[r2SCAN+rVV10] amorphous Si-O-C network in which 9% of the atoms are C and none are H (model stoichiometry Si42C10O64), reaction Si-C + NH3 → Si-NH2 + H-C of one molecule with one Si-C bond, scission of one typical 1.97 Å bond, first shell of attacked Si: 3 O + 1 C, of departing C: 4 Si, Si–C–Si angles involving this bond 100°, 110° and 111° (remark: this method missed its lab check on reaction energies; the glass is a bond-switching model; other bonds change too): overall reaction energy from the free gas molecule and guest-free glass to the product (negative if downhill) = 0.31 eV
[RPBE//rev-vdW-DF2] the reaction SiH3SiH2SiH2* → SiH2SiH2* + SiH3* on Si-terminated C54-TiSi2(111) (remark: not checked against measurements): reaction energy relative to isolated adsorbed species, without coadsorbate interactions = -0.20 eV